DFT results

1. Mg<sub>3</sub>Ru<sub>2</sub>PtSn<sub>3</sub>(10-10) (P-62m), slab thickness = 12.9 Å: r2SCAN+SOC (remark: doubtful) density of states within about 0.2 eV of the Fermi energy 0.509 states/eV per atom
2. ScW(110) (P4/nmm), slab thickness = 9.1 Å: r2SCAN density of states within about 0.2 eV of the Fermi energy 1.021 states/eV per atom
3. RuNiCu<sub>2</sub>(11-20) (R3m), slab thickness = 7.7 Å: r2SCAN (remark: doubtful: the cells may be in different spin or electronic states, so their differences needn't come from the stated change) density of states within about 0.2 eV of the Fermi energy 1.062 states/eV per atom
4. TiVAl<sub>2</sub>(110) (P4/mmm), slab thickness = 3.8 Å: TM density of states within about 0.2 eV of the Fermi energy 0.624 states/eV per atom, near-E<sub>F</sub> spin polarization -23.19 %, largest local spin magnetic moment μ<sub>spin</sub> 0.645 μB
5. Ti<sub>5</sub>Pd<sub>3</sub> (P4/mmm): PBEsol density of states within about 0.2 eV of the Fermi energy 0.794 states/eV per atom, isotropic shear modulus μ (Hill approximation) 60.45 GPa, modulus of elasticity (Hill average) 160.9 GPa, elastic constant C<sub>11</sub> 239.6 GPa, elastic constant C<sub>12</sub> 87.37 GPa, elastic constant C<sub>13</sub> 141.8 GPa
6. NaCl-type GdBi: HSE06 density of states within about 0.2 eV of the Fermi energy 0.095 states/eV per atom, largest local spin magnetic moment μ<sub>spin</sub> 6.896 μB
7. Pd<sub>4</sub>Au<sub>3</sub>, (001) surface slab, around 10 Å thick, {110} surface in the parent cubic setting: LDA density of states within about 0.2 eV of the Fermi energy 1.243 states/eV per atom
8. CaCu9Cd2 (P4/mbm), (100) surface, 8.3 Å film: HSE06 density of states within about 0.2 eV of the Fermi energy 0.278 states/eV per atom
9. Hf<sub>2</sub>MnRh(110) (Fm-3m), slab thickness = 9.0 Å: EV93 density of states within about 0.2 eV of the Fermi energy 0.728 states/eV per atom, near-E<sub>F</sub> spin polarization -45.37 %, largest local spin magnetic moment μ<sub>spin</sub> 2.673 μB
10. VPd<sub>3</sub>(111) (Pm-3m), slab thickness = 11.1 Å: BEEF-vdW density of states within about 0.2 eV of the Fermi energy 1.184 states/eV per atom, near-E<sub>F</sub> spin polarization 59.99 %, largest local spin magnetic moment μ<sub>spin</sub> 1.900 μB
11. GdOs<sub>2</sub>Si<sub>2</sub> (I4/mmm): HSE06 density of states within about 0.2 eV of the Fermi energy 0.459 states/eV per atom, near-E<sub>F</sub> spin polarization -12.14 %, largest local spin magnetic moment μ<sub>spin</sub> 7.138 μB
12. Ba2EuReO6 (Fm-3m), (110) surface, 11.9 Å film: PBEsol (remark: not the ground state) density of states within about 0.2 eV of the Fermi energy 0.576 states/eV per atom, near-E<sub>F</sub> spin polarization 36.11 %, largest local spin magnetic moment μ<sub>spin</sub> 6.411 μB
13. ThFe<sub>2</sub>Ge<sub>2</sub> (I4/mmm): r2SCAN density of states within about 0.2 eV of the Fermi energy 0.622 states/eV per atom
14. CoPd<sub>2</sub>Ni<sub>4</sub>(11-20) (R3m), slab thickness = 3.9 Å: PBEsol density of states within about 0.2 eV of the Fermi energy 1.644 states/eV per atom, near-E<sub>F</sub> spin polarization -74.82 %, largest local spin magnetic moment μ<sub>spin</sub> 2.029 μB
15. LaRh<sub>2</sub>Si<sub>2</sub>N(100) (I4/mmm), slab thickness = 4.0 Å: HSE06 density of states within about 0.2 eV of the Fermi energy 0.430 states/eV per atom
16. PdNi<sub>2</sub>Al<sub>3</sub>(101) (P4/mmm), slab thickness = 11.1 Å: r2SCAN density of states within about 0.2 eV of the Fermi energy 0.448 states/eV per atom
17. Ir<sub>2</sub>MnTe<sub>6</sub>, (010) surface slab, film thickness ~8 Å, plane indexed on the ordered lattice, Rh replacing the outermost Ir atoms: PBEsol density of states within about 0.2 eV of the Fermi energy 0.595 states/eV per atom, near-E<sub>F</sub> spin polarization -2.70 %, largest local spin magnetic moment μ<sub>spin</sub> 3.187 μB
18. Sr<sub>3</sub>Mg<sub>2</sub>Au<sub>3</sub>Sn(110) (Amm2), slab thickness = 8.2 Å: r2SCAN+D3(BJ)+SOC density of states within about 0.2 eV of the Fermi energy 0.492 states/eV per atom
19. LaPdAuIn(11-20) (R3m), slab thickness = 9.4 Å: r2SCAN+SOC density of states within about 0.2 eV of the Fermi energy 0.576 states/eV per atom
20. TiTaPtAl3 (Amm2): r2SCAN density of states within about 0.2 eV of the Fermi energy 0.425 states/eV per atom
21. YPd<sub>2</sub>Ga(100) (Pnma), slab thickness = 10.9 Å: HSE06 density of states within about 0.2 eV of the Fermi energy 0.479 states/eV per atom
22. LaPd2Ga (R-3m), (11-20) surface, 6.6 Å film: HSE06 density of states within about 0.2 eV of the Fermi energy 0.467 states/eV per atom
23. V2Pt (Fmmm), (001) surface, 5.9 Å film: LDA density of states within about 0.2 eV of the Fermi energy 1.500 states/eV per atom
24. HfIrCuAl(110) (F-43m), slab thickness = 6.6 Å: PBEsol (remark: doubtful) density of states within about 0.2 eV of the Fermi energy 0.577 states/eV per atom